Crystal  Space group  Method  Result
Ni<sub>2</sub>SiO<sub>4</sub> spinel  -  r2SCAN+U, with HSE06's ε∞  highest optical phonon frequency for q → 0 including the nonanalytic term 948 1/cm
CaYO<sub>4</sub>  Cm  r2SCAN, with HSE06's ε∞  highest optical phonon frequency for q → 0 including the nonanalytic term 1199 1/cm; static birefringence 0.459
MnSrTeO<sub>6</sub>  P312  r2SCAN, with HSE06's ε∞  highest optical phonon frequency for q → 0 including the nonanalytic term 730 1/cm; static birefringence 0.83
Mo<sub>3</sub>Fe<sub>2</sub>O<sub>12</sub>  Pbcn  r2SCAN+U+rVV10, with HSE06's ε∞  highest optical phonon frequency for q → 0 including the nonanalytic term 1007 1/cm; total width of the hyperbolic bands 252 1/cm
MoVFeO<sub>7</sub>  P-1  r2SCAN+U, with HSE06's ε∞  highest optical phonon frequency for q → 0 including the nonanalytic term 1043 1/cm
CoSb2O6  P42/mnm  r2SCAN+U, with HSE06's ε∞  highest optical phonon frequency for q → 0 including the nonanalytic term 793 1/cm; static birefringence 0.331
inverse spinel NiFe2O4  Imma  r2SCAN+U, with HSE06's ε∞  highest optical phonon frequency for q → 0 including the nonanalytic term 707 1/cm; static birefringence 0.42
ZrGd<sub>2</sub>O<sub>5</sub>  Cmcm  r2SCAN, with HSE06's ε∞  highest optical phonon frequency for q → 0 including the nonanalytic term 758 1/cm; largest principal refractive index 1.90
ZrMnO<sub>3</sub>  R3c  r2SCAN, with HSE06's ε∞  highest optical phonon frequency for q → 0 including the nonanalytic term 729 1/cm
melilite-type CoBa<sub>2</sub>Si<sub>2</sub>O<sub>7</sub>  -  r2SCAN+U, with HSE06's ε∞  highest optical phonon frequency for q → 0 including the nonanalytic term 1050 1/cm
alpha-Cu3V2O8  P-1  r2SCAN+U, with HSE06's ε∞  highest optical phonon frequency for q → 0 including the nonanalytic term 985 1/cm; static birefringence 0.724
Ru<sub>2</sub>SrO<sub>6</sub>  P-31m  r2SCAN, with HSE06's ε∞  highest optical phonon frequency for q → 0 including the nonanalytic term 709 1/cm; static birefringence 1.70
BaHo2NiO5  #71  r2SCAN+U, with HSE06's ε∞  highest optical phonon frequency for q → 0 including the nonanalytic term 817 1/cm
Ta<sub>2</sub>Mn<sub>3</sub>O<sub>8</sub>  I4<sub>1</sub>/a  r2SCAN+U, with HSE06's ε∞  highest optical phonon frequency for q → 0 including the nonanalytic term 875 1/cm; static birefringence 1.17
GdK<sub>3</sub>I<sub>6</sub>  C2  r2SCAN+rVV10, with HSE06's ε∞  highest optical phonon frequency for q → 0 including the nonanalytic term 154 1/cm
CaGd2O4  Pnma  r2SCAN, with HSE06's ε∞  highest optical phonon frequency for q → 0 including the nonanalytic term 631 1/cm
CuGeO<sub>3</sub>  P2<sub>1</sub>/c  r2SCAN+U, with HSE06's ε∞  highest optical phonon frequency for q → 0 including the nonanalytic term 826 1/cm; static birefringence 0.697
inverse spinel Ga<sub>2</sub>NiO<sub>4</sub>  Imma  r2SCAN+U, with HSE06's ε∞  highest optical phonon frequency for q → 0 including the nonanalytic term 728 1/cm; static birefringence 0.22
V<sub>3</sub>Ba<sub>2</sub>O<sub>9</sub>  P2<sub>1</sub>  r2SCAN+U, with HSE06's ε∞  highest optical phonon frequency for q → 0 including the nonanalytic term 973 1/cm; static birefringence 1.173
Mo<sub>2</sub>GdTlO<sub>8</sub>  Pbcn  r2SCAN+U, with HSE06's ε∞  highest optical phonon frequency for q → 0 including the nonanalytic term 949 1/cm; largest principal refractive index 1.93
Mn2InW3Se8  Cm  r2SCAN+U, with PBEsol+U's ε∞  highest optical phonon frequency for q → 0 including the nonanalytic term 242 1/cm; largest principal refractive index 2.79
V<sub>2</sub>In<sub>2</sub>O<sub>7</sub>  I4<sub>1</sub>md  r2SCAN+U, with HSE06's ε∞  highest optical phonon frequency for q → 0 including the nonanalytic term 785 1/cm
GaGd<sub>3</sub>O<sub>6</sub>  Cmc2<sub>1</sub>  r2SCAN, with HSE06's ε∞  highest optical phonon frequency for q → 0 including the nonanalytic term 675 1/cm; static birefringence 0.12
LuMoO4  C2/c  r2SCAN+U, with HSE06's ε∞  highest optical phonon frequency for q → 0 including the nonanalytic term 844 1/cm
FeCu<sub>3</sub>Na<sub>4</sub>O<sub>8</sub>  R-3m  r2SCAN+U, with HSE06's ε∞  highest optical phonon frequency for q → 0 including the nonanalytic term 568 1/cm
V<sub>4</sub>Li<sub>3</sub>O<sub>12</sub>  P1  r2SCAN, with HSE06's ε∞  highest optical phonon frequency for q → 0 including the nonanalytic term 1011 1/cm; spectral width with ε′ < 0 between 770 and 1250 cm⁻¹ 31.7 1/cm
fresnoite-type V<sub>3</sub>Tl<sub>2</sub>O<sub>8</sub>  -  r2SCAN+U, with HSE06's ε∞  highest optical phonon frequency for q → 0 including the nonanalytic term 1046 1/cm; largest principal refractive index 1.99
Na2CoGeO4  #31  r2SCAN+U, with HSE06's ε∞  highest optical phonon frequency for q → 0 including the nonanalytic term 801 1/cm
Ra<sub>2</sub>MnO<sub>6</sub>H<sub>6</sub>  P2<sub>1</sub>/c  r2SCAN+U, with HSE06's ε∞  highest optical phonon frequency for q → 0 including the nonanalytic term 3730 1/cm; static birefringence 0.63
TaLi<sub>8</sub>O<sub>6</sub>  P-1  r2SCAN, with HSE06's ε∞  highest optical phonon frequency for q → 0 including the nonanalytic term 793 1/cm; static birefringence 0.38
Cr<sub>8</sub>O<sub>21</sub>  P-1  r2SCAN, with HSE06's ε∞  highest optical phonon frequency for q → 0 including the nonanalytic term 1097 1/cm
V<sub>2</sub>Ti<sub>2</sub>O<sub>7</sub>  P-1  r2SCAN, with HSE06's ε∞  highest optical phonon frequency for q → 0 including the nonanalytic term 875 1/cm; static birefringence 1.848